r2SCAN+rVV10 run on o-ZrO2 (Pca2₁, polar), (101) film, ε_xx = ε_yy = +1% finished: Z*(Zr), mean = 5.38 e, Z*(O), mean = -2.69 e